First-principles data

Calculations on $\mathrm{Pd_{Ti}}$ in rutile TiO$_2$ (P4$_2$/mnm, No. 136) (charge -2, spin 1, about D2h symmetry, nucleus: Ti with 6 O at 1.86 to 2.01 Å, 2.93 Å from the atom with the most spin, mean of 2 alike) with HSE06 hybrid DFT (remark: not checked against measurements) yield a ⁴⁷Ti quadrupolar coupling constant of 26.5 MHz and an asymmetry parameter of the electric-field-gradient (EFG) tensor of 0.54.

With PBEsol on HSE06 geometries, we obtain for the $\mathrm{Mg_{Hf}}$-$\mathrm{F_{O}}$ associate in HfO$_2$ (Pca2$_1$, No. 29) (charge 0, spin 1/2, on the O site with 3 Hf at a mean 2.10 Å, about C1 symmetry, nucleus: Hf with 7 O at 2.02 to 2.27 Å, 2.27 Å from the atom with the most spin) (remark: this charge is never the stable one; the electron may be partly the host's own) an integrated spin magnetization in the atom's Voronoi volume of -0.009 electrons.

Calculations on α-PbO$_2$-structured TiO$_2$ with 1 Ga_Ti and 1 P_Ti substitutions in 16 formula units (most favorable arrangement found, no external stress) with HSE06 on r²SCAN+rVV10 geometries (remark: the same calculation in r2SCAN+rVV10 missed its lab check; the rutile cell can't hold a distortion that may lower it; these methods wrongly put other TiO2 phases below rutile; the α-PbO2-type cell's phonons weren't tested) yield an energy relative to rutile of 25.9 meV per formula unit.

Calculations on the gas-phase ligand exchange MoO2(CH3)Br + Al(CH3)3 → MoO2(CH3)2 + Al(CH3)2Br with ωB97M-V//ωB97X-D3(BJ) (remark: not checked against measurements) yield an enthalpy change of the reaction at 298 K of -30.4 kJ/mol, a Gibbs free energy of reaction at 100 °C and 1 bar of -31.2 kJ/mol, a Gibbs free energy of reaction at 200 °C and 1 bar of -31.4 kJ/mol, a Gibbs free energy of reaction at 300 °C and 1 bar of -31.7 kJ/mol and a Gibbs free energy of reaction at 400 °C and 1 bar of -32.0 kJ/mol.

With DFT-LDA, we obtain for wurtzite AlN alloyed with Be and Si at 8.33% and 8.33% of the cation sites, respectively (unstressed, one Al$_{40}$Be$_4$Si$_4$N$_{48}$ SQS, +P to −P along the lowest unconstrained path located, 48 f.u. switched) (remark: not checked against measurements) an energy barrier for polarization reversal of 80.2 meV per formula unit.

With DFT (PBEsol), we obtain for a 4-atom Nb cluster on Ir(111) (lowest form found, unreacted with the surface) (remark: the same calculation in r2SCAN+rVV10 missed its lab check) an energy gain per atom on clustering of isolated adatoms (positive if clustering is favorable) of -0.30 eV, a binding energy of one atom to the rest of the adsorbed cluster, relative to an isolated adatom (positive if bound) of -0.30 eV, an energy per atom relative to the bulk metal of 0.22 eV and a reaction energy for dissociation into adsorbed fragments of 2 and 2 atoms of -0.21 eV.

Calculations on the $\mathrm{Vac_{N}}$-$\mathrm{C_{Si}}$ associate in beta-Si$_3$N$_4$ (P6$_3$/m, No. 176) (nitrogen site having 3 silicon neighbours, mean distance 1.74 Å, excess of spin-up over spin-down worth 1 μB at charge 0 and 0 μB at charge -1, charge 0 relaxed to a metastable form) with r2SCAN meta-GGA (remark: this method missed its lab check) yield a charge-state transition level (0/−1) referenced to the VBM of 2.91 eV and a charge-state transition level (0/−1) under the CBM of 2.08 eV.

With r2SCAN meta-GGA, we obtain for an In atom (bonded to 4 O; to 5 O without the defect; 2.97 Å from the defect) at interstitial H (charge +1; as a hydroxyl; nearest metals Ga at 2.4 Å, Ga at 2.5 Å, Ga at 2.9 Å, In at 3.0 Å and Ga at 3.1 Å) in amorphous oxide of In and Ga in the atomic ratio 1:5 (remark: not checked against measurements; a learned potential made the glass; includes a lasting rearrangement of the glass; without the cell's charged background, about 0.2 eV higher per unit of positive charge; with the core hole its sign may differ) an initial-state ΔBE(In 1s) vs. the In mean in the defect-free film of 0.63 eV and an initial-state contribution to the In 1s binding energy shift, referenced to the same atom with no defect present of 0.07 eV.

Calculations on the solution-phase equilibrium [Sc(C$_4$H$_5$O$_6$)(H$_2$O)$_6$]²⁺ ⇌ [Sc(C$_4$H$_4$O$_6$)(H$_2$O)$_4$]⁺ + H⁺ + 2 H$_2$O (solvent: water) (ligand, in any protonation state: L-tartrate) with ωB97M-V/SMD//B3LYP-D4 with no outer waters and a literature proton hydration energy (remark: this method missed its lab check; the method's mean absolute error on like measurements is 4.1 log units) yield an acidity constant pK_a at 25 °C of -6.9 and a standard Gibbs energy of reaction (Δ$_r$G°) at 25 °C of -39.6 kJ/mol.

Calculations on the $\mathrm{Vac_{As}}$-$\mathrm{Zn_{Ga}}$ associate in GaAs (charge 0, atom: Ga with 3 As at 2.50 to 2.62 Å and 1 Ga at 2.98 Å, 2.0 Å from the defect) with r²SCAN ΔSCF (remark: such values missed their lab check, which had only other elements; one k-point can split like atoms by about 0.3 eV) yield a Ga 2p core-level shift relative to the perfect crystal of -0.17 eV, a Ga 2p initial-state CLS vs. defect-free bulk of -0.04 eV and a screening contribution to the Ga 2p binding-energy shift with respect to the pristine crystal of -0.13 eV.

With rev-vdW-DF2 on r²SCAN+rVV10 geometries, we obtain for one O atom on free-standing monolayer 1H-MoS$_2$ lacking two S atoms, one from each face and as near each other as possible (remark: r2SCAN+rVV10 missed the one such barrier measured; bonds of the sheet break open; only between two bound sites, not for getting free; assumes that the spin changes freely; leaving the opening costs more; partly strain, at r2SCAN+rVV10's lattice constant) an energy barrier from its landing spot through the sheet to the opposite side of 1.37 eV.

Calculations on Rh on B's site in ZrB2 (P6/mmm) with PBEsol on r²SCAN geometries (remark: not checked against measurements; may not be converged with the cell's size) yield a Rh impurity formation energy, referenced to bulk Rh and bulk B of 4.31 eV.

Calculations on $\mathrm{Ta_{C}}$ in 4H-SiC (4H, C(k) site, q = +3, off-center Ta (vacancy-interstitial-like), no phonon-carrier scattering, n$_{def}$ = 1×10²⁰ cm⁻³, orientational average) with r²SCAN + T-matrix and Boltzmann transport (remark: this method missed its lab check on dopants that give free carriers) yield a lattice thermal conductivity κ$_L$ at room temperature in the mass-only approximation for defect scattering of 134 W m⁻¹ K⁻¹.

With optB88-vdW//rev-vdW-DF2, we obtain for a N(CH$_3$)$_2$ overlayer on the Al/Cu-terminated η2-CuAl(001) surface, indexed with b < c < a (supercell area of 1.23 nm²) (remark: not checked against measurements; the surface itself rearranges) a ΔE$_f$ per adsorbate at θ = 2.4 nm⁻² (ref. CH$_4$(g), NH$_3$(g), H$_2$(g)) of 0.61 eV, a ΔE$_f$ per adsorbate at θ = 3.2 nm⁻² (ref. CH$_4$(g), NH$_3$(g), H$_2$(g)) of 0.70 eV, a ΔE$_f$ per adsorbate at θ = 4.1 nm⁻² (ref. CH$_4$(g), NH$_3$(g), H$_2$(g)) of 0.81 eV and a ΔE$_f$ per adsorbate at θ = 4.9 nm⁻² (ref. CH$_4$(g), NH$_3$(g), H$_2$(g)) of 0.91 eV.

Calculations on Mn migration by the vacancy mechanism in Ti2AlN (P63/mmc) (on Al's site, paired with a vacancy of Al) with RPBE on r²SCAN geometries (remark: not checked against measurements; activation energies built on it missed their lab check) yield an activation energy for migration within the (001) plane of 0.71 eV and a peak energy of the highest impurity–vacancy exchange step, measured from the most strongly bound impurity–vacancy pair of 0.64 eV.

Calculations on a Ga atom (bonded to 4 O at 1.81 to 1.90 Å) (the higher in coupling of 2 such) in amorphous oxide of Ga and Zn in the atomic ratio 1:1 (defect-free quenched configuration #4) with r²SCAN with semicore states (remark: such values missed their lab check; a learned potential made the glass) yield a gallium-71 quadrupolar coupling C_Q of 20.3 MHz.

Calculations on the reaction Si-C + CH3OH → Si-OCH3 + H-C of one molecule with one Si-C bond in non-crystalline SiC hydrogenated to 42 at.% H (cell formula Si$_{40}$C$_{44}$H$_{60}$) (at one 1.88 Å bond picked as typical, with the attacked Si bonded to 3 C and 1 Si, and the leaving C to 2 H and 2 Si at angles of 101°, 113° and 116° to the bond) with r²SCAN on r²SCAN+rVV10 geometries (remark: not checked against measurements; the glass is a bond-switching model) yield a reactant complex energy with respect to the isolated molecule and the empty glass of 0.36 eV.

With r²SCAN on r²SCAN+rVV10 geometries, we obtain for a Hf atom (in C4H12HfN2; bonded to 2 N, and to 3 O of the surface) of the adsorbed product of the step O-H* + O-Hf(NMe2)3* → (O)2Hf(NMe2)2* + HNMe2 (earlier: Hf(NMe2)4 binds at O-H and loses NMe2 as HNMe2) on OH-terminated amorphous Ta$_2$O$_5$ (4.7 OH nm⁻²) (adsorbed at a surface density of 0.79 × 10¹⁴ per cm²) (remark: one small patch, and a learned potential made the glass; the surface is metastable, as it has a lower form; the product may have lower forms) an initial-state Bader charge of Hf (no core hole) of 2.46 e, a Bader charge of Hf with the core hole (hole charge included) of 2.53 e and a number of electrons gained by the adsorbate on core-hole formation from Bader analysis, which overestimates the charge transfer of 0.38.

With r²SCAN ΔSCF, we obtain for a Zn atom (neighbours O at 1.96, 1.96 and 2.00 Å; H at 1.71 Å; nearest metal Zn at 3.05 Å; 1.71 Å from the defect) at an O vacancy holding two H (charge 0; as two H on metals; the missing O was bonded to 2 In and 2 Zn; nearest metals Zn at 2.1 Å, In at 2.3 Å, In at 2.5 Å, In at 3.0 Å and Zn at 3.3 Å) in amorphous oxide of In and Zn in the atomic ratio 2:1 (remark: not checked against measurements; a learned potential made the glass; includes a lasting rearrangement of the glass) a Zn 2p chemical shift in binding energy, referenced to the average of all Zn sites in the defect-free film of 0.21 eV.

With rev-vdW-DF2, we obtain for a bilayer of BiTeBr (Te-Bi-Br from the bottom) in AbC BcA stacking (stacking listed bottom to top, anions in uppercase) (remark: not checked against measurements; sensitive to the choice of valence shells) a bilayer energy minus that of the AbC AbC stacking sequence of 10.26 meV per unit cell and a vertical separation between the closest atomic planes of neighboring layers of 3.132 Å.

With r2SCAN meta-GGA, we obtain for $\mathrm{Mg_{C}}$ in Si$_2$CN$_4$ (Aea2, No. 41) (remark: this charge state isn't settled) an on-site magnetic moment of Mg in the +3 charge state, integrated over the PAW sphere of 0.01 μ_B, an on-site magnetic moment of Mg in the +1 charge state, integrated over the PAW sphere of 0.00 μ_B and an on-site magnetic moment of Mg in the -1 charge state, integrated over the PAW sphere of 0.00 μ_B.

With ωB97M-V//ωB97X-D3(BJ), we obtain for the gas-phase proton-transfer reaction WF$_6$ + PH$_3$ → W(PH$_2$)F$_5$ + HF an Eckart tunneling correction factor for the highest transition state at 100 °C of 1.9, an Eckart tunneling correction factor for the highest transition state at 200 °C of 1.5, an Eckart tunneling correction factor for the highest transition state at 300 °C of 1.3 and an Eckart tunneling correction factor for the highest transition state at 400 °C of 1.2.

Calculations on bond scission in Ta(CH$_3$O)$_4$* to give Ta(CH$_3$O)$_3$* and CH$_3$O* on the N-terminated ε-TaN(10-11) slab with harmonic transition-state theory on r²SCAN+rVV10//rev-vdW-DF2 (remark: the same calculation in rev-vdW-DF2 missed its lab check on barriers) yield a log10 of the rate constant of the forward reaction in s⁻¹ at 200 °C of 6.9, a log10 of the rate constant of the forward reaction in s⁻¹ at 300 °C of 8.2, a log10 of the rate constant of the forward reaction in s⁻¹ at 400 °C of 9.1 and a log10 of the reverse rate constant in s⁻¹ at 300 °C, per site at unit coverages of 5.1.

Calculations on the $\mathrm{Mg_{Si}}$-$\mathrm{Ga_{Si}}$ associate in alpha-quartz SiO$_2$ (most favourable atomic arrangement for each defect charge) with DD-r²SCAN (remark: the pair may not be bound; its two charges lie on unlike sites or axes; not checked against measurements) yield a charge-state transition level (−1/−2) referenced to the VBM of 4.79 eV.